[DFT-r2SCAN] Sc8CAs3Se4 in R-3m, No. 166: 4p orbital population per As atom (occupied states) = 4.1, occupied As 4p band center relative to the Fermi level = -3.40 eV, 4p orbital population per Se atom (occupied states) = 4.8, occupied Se 4p band center relative to the Fermi level = -4.56 eV
[DFT-r2SCAN] BaPt2As2 in C2/m, No. 12: 4p orbital population per As atom (occupied states) = 3.8, occupied As 4p band center relative to the Fermi level = -3.66 eV
[DFT-r2SCAN] Rb2GdYO4 in P-3m1, No. 164: 4d orbital population per Y atom (occupied states) = 1.2, mean energy of the filled yttrium 4d states measured from the valence band edge = -1.72 eV, 2p orbital population per O atom (occupied states) = 5.1, mean energy of the filled oxygen 2p states measured from the valence band edge = -1.23 eV
[DFT-r2SCAN] EuHAsO4 in P2/c, No. 13: 5d orbital population per Eu atom (occupied states) = 0.7, occupied Eu 5d band center relative to the Fermi level = -6.89 eV, 4f orbital population per Eu atom (occupied states) = 6.8, occupied Eu 4f band center relative to the Fermi level = -0.09 eV, 1s orbital population per H atom (occupied states) = 0.3, occupied H 1s band center relative to the Fermi level = -10.53 eV
[r2SCAN+U] Cu2Al6O5(BO3)4 in Cm: 2p orbital population per O atom (occupied states) = 5.1, mean energy of the filled oxygen 2p states measured from the valence band edge = -3.50 eV
[DFT-r2SCAN] KCuZrSe3 in Cmcm: 3p orbital population per K atom (occupied states) = 6.0, mean energy of the filled potassium 3p states measured from the valence band edge = -14.41 eV, 3d orbital population per Cu atom (occupied states) = 9.7, mean energy of the filled copper 3d states measured from the valence band edge = -2.50 eV, 4d orbital population per Zr atom (occupied states) = 2.7, 4p orbital population per Se atom (occupied states) = 4.8
[DFT-r2SCAN] MgNb2C in P6_3/mmc, No. 194: 4d orbital population per Nb atom (occupied states) = 4.2, occupied Nb 4d band center relative to the Fermi level = -2.55 eV, 2p orbital population per C atom (occupied states) = 3.2, occupied C 2p band center relative to the Fermi level = -4.51 eV
[DFT-r2SCAN] LaFeCo2 in R-3m, No. 166: 3d orbital population per Co atom (occupied states) = 7.8, occupied Co 3d band center relative to the Fermi level = -2.28 eV
[DFT-r2SCAN] Ca6Rh2Au in Immm: 4d orbital population per Rh atom (occupied states) = 9.0, occupied Rh 4d band center relative to the Fermi level = -1.88 eV, 5d orbital population per Au atom (occupied states) = 9.8, occupied Au 5d band center relative to the Fermi level = -4.45 eV
[DFT-r2SCAN] Ba2LuCmO6 in Fm-3m, No. 225: 5p orbital population per Ba atom (occupied states) = 5.9, occupied Ba 5p band center relative to the Fermi level = -12.07 eV, 5d orbital population per Lu atom (occupied states) = 1.3, occupied Lu 5d band center relative to the Fermi level = -3.38 eV, 4f orbital population per Lu atom (occupied states) = 13.9, occupied Lu 4f band center relative to the Fermi level = -2.55 eV
[DFT-r2SCAN] Sr2Pd3AuGa4 in P-4m2, No. 115: 4d orbital population per Pd atom (occupied states) = 9.4, occupied Pd 4d band center relative to the Fermi level = -3.32 eV, 5d orbital population per Au atom (occupied states) = 9.6, occupied Au 5d band center relative to the Fermi level = -5.17 eV, 4s orbital population per Ga atom (occupied states) = 1.4, occupied Ga 4s band center relative to the Fermi level = -6.39 eV
[r2SCAN+rVV10] Rb4CePm3S8 in R-3m, No. 166: 4p orbital population per Rb atom (occupied states) = 6.0, mean energy of the filled rubidium 4p states measured from the valence band edge = -11.85 eV, 5d orbital population per Ce atom (occupied states) = 1.7, 4f orbital population per Ce atom (occupied states) = 1.2, mean energy of the filled cerium 4f states measured from the valence band edge = -0.29 eV, 5d orbital population per Pm atom (occupied states) = 1.8
[DFT-r2SCAN] Ba2AgAl3Sn4 in P-4m2: 5s orbital population per Sn atom (occupied states) = 1.4, occupied Sn 5s band center relative to the Fermi level = -7.60 eV, 5p orbital population per Sn atom (occupied states) = 3.1, occupied Sn 5p band center relative to the Fermi level = -2.89 eV
[DFT-r2SCAN] MgTiNb in Cmme, No. 67: 3d orbital population per Ti atom (occupied states) = 2.9, occupied Ti 3d band center relative to the Fermi level = -1.07 eV, 4d orbital population per Nb atom (occupied states) = 4.3, occupied Nb 4d band center relative to the Fermi level = -1.64 eV
[DFT-r2SCAN] Ba2Pd6AuSi in C2/m, No. 12: 5p orbital population per Ba atom (occupied states) = 6.0, occupied Ba 5p band center relative to the Fermi level = -13.38 eV, 4d orbital population per Pd atom (occupied states) = 9.5, occupied Pd 4d band center relative to the Fermi level = -2.64 eV, 5d orbital population per Au atom (occupied states) = 9.7, occupied Au 5d band center relative to the Fermi level = -4.31 eV
[r2SCAN+U] Mg2ZnNiO4 in P2/m, No. 10: 3d orbital population per Zn atom (occupied states) = 9.9, mean energy of the filled zinc 3d states measured from the valence band edge = -4.48 eV, 3d orbital population per Ni atom (occupied states) = 8.2, mean energy of the filled nickel 3d states measured from the valence band edge = -2.65 eV, 2p orbital population per O atom (occupied states) = 5.4, mean energy of the filled oxygen 2p states measured from the valence band edge = -2.69 eV